First-principles data

Calculations on Ni2BC (space group P21/m) with r²SCAN yield a density of states N(E) averaged over approximately EF ± 0.4 eV of 0.394 states/eV per atom and an energy relative to the ordered Amm2 structure of 17.88 meV/atom.

Calculations on HfCo2Sn (space group Pm-3m) with PET-OMat-S (machine-learned potential) yield a polycrystalline shear wave velocity of 2.437 km/s and a Debye temperature from elastic wave velocities of 323.8 K.

Calculations on Zr5Se4 (space group I4/m) (-1% uniaxial strain along [110]) with r²SCAN yield a theoretical bandgap of 0.0 eV.

Calculations on VNbB₂ (space group P2₁/m, #11) (ordered P21/m structure with 60% unlike-atom pairs) with MS-PBEl yield a density of states N(E) averaged over approximately EF ± 0.4 eV of 0.292 states/eV per atom.

With r²SCAN, we obtain for Al₃GaP₂Sb₂ (space group Amm2, #38) (ε = -3% along [001], all other strain components zero) an average electron effective mass of 0.22 mₑ.

With TM, we obtain for Ni₂IrCo₃ (space group P2/m, #10) a density of states N(E) averaged over approximately EF ± 0.2 eV of 1.074 states/eV per atom, a spin polarization P close to the Fermi level of -53.13 % and a highest spin moment of any atom of 1.759 μB.

Calculations on Ti₃Sc₃P₂As₃Sb (space group Cm, #8) with PET-MAD-S 1.6 (machine-learned potential) yield an enthalpy of formation of -1.2 eV/atom.

Calculations on Be₂Cd₃STe₄ (space group Cm, #8) with r²SCAN yield a theoretical bandgap of 1.6 eV.

With r²SCAN, we obtain for Co₂C (space group Pnnm, #58) ([100] axis strained uniaxially by -1.5%) a strain energy per atom of 1.434 meV/atom and a σ (uniaxial, tension positive) of -3.391 GPa.

Calculations on TlBiCl6 (space group R-3m) with GGA-PBEsol yield a mean atomic volume of 32 A^3/atom.

Calculations on YbCs₂BrCl₃ (space group Cmmm, #65) with mTASK (remark: doubtful) yield a hole effective mass (harmonic mean over directions) of 4.500 mₑ.

With PET-OMat-S (machine-learned potential), we obtain for Cu₂Ag₂Ni₃ (space group C2/m, #12) a bulk modulus of 145 GPa.